* amorphous In-Ga-Zn oxide (In:Ga:Zn = 1:2:1), O atom (neighbours Ga at 1.82 Å (which has 3 O), Ga at 1.91 Å (5 O), Zn at 1.94 Å (4 O); 3.12 Å from the defect) at an O vacancy (charge +1; the missing O was bonded to 1 In, 1 Ga and 1 Zn; nearest metals Ga at 1.9 Å, Zn at 2.3 Å, In at 2.5 Å, Ga at 3.2 Å and Zn at 3.2 Å): LAK on r2SCAN geometries (remark: not checked against measurements; a learned potential made the glass; this form is never the stable one in HSE06) isotropic hyperfine interaction constant of the ¹⁷O nucleus -67.3 MHz, ¹⁷O hyperfine tensor eigenvalue closest to zero -59.2 MHz, ¹⁷O hyperfine principal value (intermediate in magnitude) -59.3 MHz, largest-magnitude ¹⁷O A-tensor principal component -83.3 MHz
* a-Ga-Zn-O (cation ratio Ga:Zn = 1:5), O atom (neighbours Ga at 1.85 Å (which has 3 O), Zn at 1.95 Å (4 O), Zn at 1.95 Å (3 O); 2.36 Å from the defect) at an O vacancy holding one H (charge 0; as H on metal; the missing O was bonded to 1 Ga and 3 Zn; nearest metals Ga at 1.7 Å, Zn at 2.0 Å, Zn at 2.0 Å, Zn at 2.2 Å and Zn at 3.1 Å): HSE06 on r2SCAN geometries (remark: not checked against measurements; a learned potential made the glass; this form is never the stable one in HSE06) isotropic hyperfine interaction constant of the ¹⁷O nucleus -33.4 MHz, ¹⁷O hyperfine tensor eigenvalue closest to zero -24.3 MHz, ¹⁷O hyperfine principal value (intermediate in magnitude) -24.5 MHz, largest-magnitude ¹⁷O A-tensor principal component -51.3 MHz
* amorphous InGaZnO4, O atom (neighbours Ga at 1.87 Å (which has 5 O), Zn at 2.03 Å (4 O), In at 2.13 Å (5 O); 3.3 Å from the defect) at an O vacancy (charge +1; the missing O was bonded to 3 In and 1 Zn; nearest metals In at 2.1 Å, In at 2.3 Å, In at 2.4 Å, Zn at 2.4 Å and Zn at 3.0 Å): LAK on r2SCAN geometries (remark: not checked against measurements; a learned potential made the glass; it may ionize in a larger cell; this form is never the stable one in HSE06) isotropic hyperfine interaction constant of the ¹⁷O nucleus -44.2 MHz, ¹⁷O hyperfine tensor eigenvalue closest to zero -33.4 MHz, ¹⁷O hyperfine principal value (intermediate in magnitude) -33.8 MHz, largest-magnitude ¹⁷O A-tensor principal component -65.5 MHz
* amorphous oxide with a metal composition of In:Ga:Zn = 4:1:1, O atom (neighbours Ga at 1.82 Å (which has 3 O), In at 2.15 Å (5 O), In at 2.24 Å (6 O), In at 2.37 Å (6 O); 4.18 Å from the defect) at an O vacancy holding one H (charge 0; as H on metal; the missing O was bonded to 3 In and 1 Ga; nearest metals In at 2.1 Å, In at 2.4 Å, Ga at 2.6 Å, In at 3.0 Å and In at 3.0 Å): r2SCAN (remark: not checked against measurements; a learned potential made the glass; this form is never the stable one in HSE06) isotropic hyperfine interaction constant of the ¹⁷O nucleus -29.7 MHz, ¹⁷O hyperfine tensor eigenvalue closest to zero -18.9 MHz, ¹⁷O hyperfine principal value (intermediate in magnitude) -19.2 MHz, largest-magnitude ¹⁷O A-tensor principal component -51.0 MHz
* amorphous oxide with a metal composition of In:Ga:Zn = 5:1:6, O atom (neighbours Zn at 1.99 Å (which has 4 O), In at 2.09 Å (4 O), In at 2.19 Å (5 O), Zn at 2.24 Å (5 O); 2.83 Å from the defect) at an O vacancy (charge +1; the missing O was bonded to 2 In, 1 Ga and 1 Zn; nearest metals Ga at 1.8 Å, In at 2.0 Å, Zn at 2.4 Å, In at 2.7 Å and In at 3.6 Å): HSE06 on r2SCAN geometries (remark: not checked against measurements; a learned potential made the glass; this form is never the stable one in HSE06) isotropic hyperfine interaction constant of the ¹⁷O nucleus -27.3 MHz, ¹⁷O hyperfine tensor eigenvalue closest to zero -17.2 MHz, ¹⁷O hyperfine principal value (intermediate in magnitude) -17.3 MHz, largest-magnitude ¹⁷O A-tensor principal component -47.3 MHz
* a-Ga-Zn-O (cation ratio Ga:Zn = 1:2), O atom (neighbours Ga at 1.85 Å (which has 3 O), Ga at 1.85 Å (4 O), Zn at 2.02 Å (4 O); 5.17 Å from the defect) at an O vacancy holding one H (charge 0; as H on metal; the missing O was bonded to 2 Ga and 2 Zn; nearest metals Ga at 1.8 Å, Zn at 2.6 Å, Zn at 2.8 Å, Zn at 3.3 Å and Ga at 3.4 Å): LAK on r2SCAN geometries (remark: not checked against measurements; a learned potential made the glass; this form is never the stable one in HSE06) isotropic hyperfine interaction constant of the ¹⁷O nucleus -35.2 MHz, ¹⁷O hyperfine tensor eigenvalue closest to zero -23.5 MHz, ¹⁷O hyperfine principal value (intermediate in magnitude) -24.0 MHz, largest-magnitude ¹⁷O A-tensor principal component -58.1 MHz
* a-In-Ga-O (cation ratio In:Ga = 3:1), O atom (neighbours Ga at 1.92 Å (which has 5 O), In at 2.11 Å (6 O), In at 2.14 Å (6 O), In at 2.63 Å (6 O); 2.02 Å from the defect) at an O vacancy (charge +1; the missing O was bonded to 3 In and 1 Ga; nearest metals Ga at 1.7 Å, In at 1.9 Å, In at 2.4 Å, In at 3.2 Å and Ga at 3.4 Å): r2SCAN (remark: not checked against measurements; a learned potential made the glass; it may ionize in a larger cell; this form is never the stable one in HSE06) isotropic hyperfine interaction constant of the ¹⁷O nucleus -45.1 MHz, ¹⁷O hyperfine tensor eigenvalue closest to zero -37.7 MHz, ¹⁷O hyperfine principal value (intermediate in magnitude) -37.8 MHz, largest-magnitude ¹⁷O A-tensor principal component -59.6 MHz
* amorphous In-Ga-Zn oxide (In:Ga:Zn = 1:1:4), O atom (neighbours Zn at 1.94 Å (which has 3 O), Zn at 1.95 Å (4 O), In at 2.07 Å (6 O), Zn at 2.17 Å (5 O); 3.28 Å from the defect) at an O vacancy (charge +1; the missing O was bonded to 4 Zn; nearest metals Zn at 1.8 Å, Zn at 1.9 Å, Zn at 2.0 Å, Zn at 3.0 Å and Zn at 3.3 Å): HSE06 on r2SCAN geometries (remark: not checked against measurements; a learned potential made the glass; it may ionize in a larger cell; this form is never the stable one in HSE06) isotropic hyperfine interaction constant of the ¹⁷O nucleus -56.3 MHz, ¹⁷O hyperfine tensor eigenvalue closest to zero -50.5 MHz, ¹⁷O hyperfine principal value (intermediate in magnitude) -51.0 MHz, largest-magnitude ¹⁷O A-tensor principal component -67.5 MHz
* amorphous In-Ga-Zn oxide (In:Ga:Zn = 1:3:6), O atom (neighbours Zn at 1.90 Å (which has 4 O), Zn at 2.01 Å (4 O), Zn at 2.06 Å (5 O), In at 2.14 Å (5 O); 5.07 Å from the defect) at interstitial H (charge 0; as H on metal; nearest metals Zn at 1.7 Å, Zn at 1.7 Å, Zn at 2.8 Å, Zn at 3.0 Å and Zn at 3.1 Å): r2SCAN (remark: a learned potential made the glass; the structure isn't a minimum in HSE06; this form is never the stable one in HSE06) isotropic hyperfine interaction constant of the ¹⁷O nucleus -13.2 MHz, ¹⁷O hyperfine tensor eigenvalue closest to zero 3.2 MHz, ¹⁷O hyperfine principal value (intermediate in magnitude) 3.5 MHz, largest-magnitude ¹⁷O A-tensor principal component -46.2 MHz
* a-In-Zn-O (cation ratio In:Zn = 2:1), O atom (neighbours Zn at 1.86 Å (which has 4 O), In at 2.04 Å (5 O), In at 2.13 Å (6 O); 2.33 Å from the defect) at an O vacancy holding two H (charge +1; as two H on metals; the missing O was bonded to 3 In and 1 Zn; nearest metals In at 2.2 Å, In at 2.2 Å, In at 2.5 Å, Zn at 2.6 Å and In at 3.3 Å): r2SCAN (remark: a learned potential made the glass; the structure isn't a minimum in HSE06; this form is never the stable one in HSE06) isotropic hyperfine interaction constant of the ¹⁷O nucleus -34.9 MHz, ¹⁷O hyperfine tensor eigenvalue closest to zero -13.4 MHz, ¹⁷O hyperfine principal value (intermediate in magnitude) -14.3 MHz, largest-magnitude ¹⁷O A-tensor principal component -77.1 MHz
* amorphous In-Ga-Zn oxide (In:Ga:Zn = 5:1:3), O atom (neighbours Zn at 1.96 Å (which has 3 O), In at 2.10 Å (6 O), Zn at 2.10 Å (5 O), In at 2.21 Å (5 O); 3.01 Å from the defect) at an O vacancy (charge +1; the missing O was bonded to 2 In and 2 Zn; nearest metals Zn at 1.7 Å, In at 2.1 Å, In at 2.2 Å, Zn at 2.9 Å and Zn at 3.4 Å): r2SCAN (remark: not checked against measurements; a learned potential made the glass; the structure isn't a minimum in HSE06; it may ionize in a larger cell; this form is never the stable one in HSE06) isotropic hyperfine interaction constant of the ¹⁷O nucleus -40.5 MHz, ¹⁷O hyperfine tensor eigenvalue closest to zero -32.9 MHz, ¹⁷O hyperfine principal value (intermediate in magnitude) -33.2 MHz, largest-magnitude ¹⁷O A-tensor principal component -55.3 MHz
* amorphous In-Zn oxide (In:Zn = 1:3), O atom (neighbours Zn at 1.90 Å (which has 3 O), Zn at 2.08 Å (4 O), Zn at 2.14 Å (4 O), In at 2.21 Å (5 O); 2.59 Å from the defect) at an O vacancy holding two H (charge +1; as two H on metals; the missing O was bonded to 2 In and 2 Zn; nearest metals Zn at 1.8 Å, Zn at 2.4 Å, In at 2.5 Å, In at 2.6 Å and Zn at 2.7 Å): r2SCAN (remark: a learned potential made the glass; the structure isn't a minimum in HSE06; this form is never the stable one in HSE06) isotropic hyperfine interaction constant of the ¹⁷O nucleus -8.8 MHz, ¹⁷O hyperfine tensor eigenvalue closest to zero 4.1 MHz, ¹⁷O hyperfine principal value (intermediate in magnitude) 4.6 MHz, largest-magnitude ¹⁷O A-tensor principal component -35.3 MHz
* a-In-Ga-O (cation ratio In:Ga = 1:1), O atom (neighbours Ga at 1.89 Å (which has 3 O), Ga at 1.93 Å (5 O), Ga at 1.94 Å (4 O); 3.05 Å from the defect) at an O vacancy (charge +1; the missing O was bonded to 3 Ga; nearest metals Ga at 1.8 Å, Ga at 2.5 Å, Ga at 2.7 Å, In at 3.0 Å and Ga at 3.3 Å): r2SCAN (remark: not checked against measurements; a learned potential made the glass; it may ionize in a larger cell; this form is never the stable one in HSE06) isotropic hyperfine interaction constant of the ¹⁷O nucleus -71.2 MHz, ¹⁷O hyperfine tensor eigenvalue closest to zero -64.0 MHz, ¹⁷O hyperfine principal value (intermediate in magnitude) -64.2 MHz, largest-magnitude ¹⁷O A-tensor principal component -85.5 MHz
* amorphous oxide with a metal composition of In:Ga:Zn = 1:3:2, O atom (neighbours Ga at 1.82 Å (which has 3 O), Ga at 1.86 Å (4 O), Zn at 1.90 Å (4 O); 3.04 Å from the defect) at an O vacancy (charge +1; the missing O was bonded to 2 Ga and 1 Zn; nearest metals Ga at 1.9 Å, Ga at 1.9 Å, Zn at 2.8 Å, Ga at 3.2 Å and Ga at 3.3 Å): LAK on r2SCAN geometries (remark: not checked against measurements; a learned potential made the glass; this form is never the stable one in HSE06) isotropic hyperfine interaction constant of the ¹⁷O nucleus -32.1 MHz, ¹⁷O hyperfine tensor eigenvalue closest to zero -20.0 MHz, ¹⁷O hyperfine principal value (intermediate in magnitude) -20.1 MHz, largest-magnitude ¹⁷O A-tensor principal component -56.1 MHz
* amorphous oxide with a metal composition of In:Ga:Zn = 1:1:2, O atom (neighbours Ga at 1.91 Å (which has 4 O), Zn at 1.93 Å (3 O), Zn at 2.17 Å (4 O), In at 2.58 Å (6 O); 2.42 Å from the defect) at interstitial H (charge 0; as H on metal; nearest metals Zn at 1.8 Å, Zn at 1.8 Å, Ga at 2.5 Å, Zn at 2.9 Å and Zn at 3.0 Å): LAK on r2SCAN geometries (remark: a learned potential made the glass; the structure isn't a minimum in HSE06; this form is never the stable one in HSE06) isotropic hyperfine interaction constant of the ¹⁷O nucleus -37.0 MHz, ¹⁷O hyperfine tensor eigenvalue closest to zero -19.5 MHz, ¹⁷O hyperfine principal value (intermediate in magnitude) -19.8 MHz, largest-magnitude ¹⁷O A-tensor principal component -71.8 MHz
* amorphous In-Ga-Zn oxide (In:Ga:Zn = 3:2:1), O atom (neighbours Ga at 1.87 Å (which has 3 O), Zn at 1.91 Å (4 O), Zn at 1.98 Å (4 O), In at 2.44 Å (6 O); 3.86 Å from the defect) at an O vacancy (charge +1; the missing O was bonded to 1 In and 2 Ga; nearest metals In at 2.1 Å, Ga at 2.2 Å, Ga at 2.4 Å, Ga at 3.2 Å and In at 3.8 Å): LAK on r2SCAN geometries (remark: not checked against measurements; a learned potential made the glass; this form is never the stable one in HSE06) isotropic hyperfine interaction constant of the ¹⁷O nucleus -40.7 MHz, ¹⁷O hyperfine tensor eigenvalue closest to zero -31.5 MHz, ¹⁷O hyperfine principal value (intermediate in magnitude) -31.9 MHz, largest-magnitude ¹⁷O A-tensor principal component -58.7 MHz